Calculated properties

[mBJ] Sn2GeN4 (P21/m): theoretical E_g = 1.73 eV
[DFT-PBE] TaNbW2Se8 (Pmm2), As-for-Se substitution (AsSe) (site 3 of 4), 1 in 16 (remark: doubtful: it includes the strain energy of another functional's geometry): substitution energy = 1.69 eV
[PET-OMat-S (machine-learned potential)] hexagonal tungsten mononitride (P-6m2), (11-20) face, 10.0 Å film: surface energy = 1.76 J m⁻²
[DFT-r2SCAN] monoclinic silver carbonate, (001) face, 4.9 Å film: conduction band minimum below the vacuum level = 4.13 eV
[DFT-PBEsol] Sc2Ge2S5, Cl-for-S substitution (ClS) (next to 3 Sc) in a sheet, 1 in 20 (remark: doubtful: the moment doesn't fit the electron count, so bands are partly filled on this k-mesh): net μ_spin per cell = 0.555 Bohr magnetons, largest local spin magnetic moment μ_spin = 0.084 Bohr magnetons
[DFT-PBEsol] AlRhCo2 (Pmmm): lattice parameter a = 2.622 Å, lattice parameter b = 3.558 Å, c-axis length = 5.079 Å, ρ_calc = 8.681 g cm⁻³, mean nearest-neighbor separation = 2.525 Å, shortest interatomic distance = 2.510 Å
[DFT-r2SCAN] epsilon-iron monosilicide, (001) face, 6.6 Å film: mean nearest-neighbor separation = 2.305 Å, film thickness t from the outermost nuclear positions = 5.412 Å, shortest interatomic distance = 2.269 Å
[DFT-r2SCAN] Cd2ZnS3 (Imm2): theoretical maximum gap around the Fermi energy = 1.770 eV, theoretical energy of the lowest unoccupied state relative to the highest occupied state = 1.770 eV
[HSE06@PBE] AlIn5N6 (P31m), (10-10) face, 5.3 Å film: theoretical E_g = 1.18 eV
[DFT-PBEsol] W3Mo4 (C2/m): mean atomic volume = 15.5 Å3/atom
[PET-OMAD-S (machine-learned potential)] B2Te5 (I4/m): formation energy = 0.24 eV per atom
[DFT-PBE] Co2Al3 (C2/m), Fe-for-Co substitution (FeCo), 8.33% Fe: electronic DOS in a window of about ±0.4 eV centered on the Fermi energy = 0.553 states/eV per atom
[DFT-r2SCAN] CaCuP (P63/mmc), (11-20) face, 6.0 Å film: surface energy = 1.27 J m⁻²
[PBE+D3(BJ)] Al2SeS (R3m), sheet, 3 layers (remark: doubtful): conduction band minimum below the vacuum level = 4.06 eV
[DFT-r2SCAN] SnSi3Ge4 (Cm): lattice parameter a = 13.37 Å, lattice parameter b = 4.018 Å, c-axis length = 6.971 Å, ρ_calc = 4.442 g cm⁻³, mean nearest-neighbor separation = 2.427 Å, β (conventional cell) = 99.94 degrees
[PBE+D3(BJ)] WSSe (R3m), two-dimensional crystal, 4 layers (remark: doubtful): work function φ = 3.27 eV
[DFT-PBE] HgCd (R-3m): electronic DOS in a window of about ±0.2 eV centered on the Fermi energy = 0.355 states/eV per atom, average Fermi velocity = 12.35 10⁵ m/s
[DFT-PBEsol] Al2PAs (Cm), neutral As vacancy, under -3.6% of biaxial strain in the (11-20) plane ({110} on the underlying cubic axes), 36-atom cell: average outward movement of the atoms coordinating the defect site = -0.357 Å, maximum displacement of a host atom from its unrelaxed position = 0.545 Å
[DFT-PBEsol] CuPt-ordered GaAlAs2: formation energy = -0.37 eV per atom
[DFT-r2SCAN] GeSiCSn (R3m), P substituting for C, 1 in 7: substitution energy = -0.77 eV
[DFT-PBEsol] W2Zr2S6TeSe, two-dimensional crystal: formation energy = -0.93 eV per atom
[SCAN] SnSi5 (P3m1), neutral missing Sn atom (VSn), 24-atom cell, Sn-rich (remark: doubtful: it includes the strain energy of another functional's geometry): E_f = 2.73 eV
[DFT (LDA)] InAlS3 (P63/mmc), (10-10) surface, 10.2 Å film: conduction band minimum below the vacuum level = 4.99 eV
[PBE+D3(BJ)] Sn2GeTe3Se3, sheet (remark: doubtful: it includes the strain energy of another functional's geometry): formation energy = -0.03 eV per atom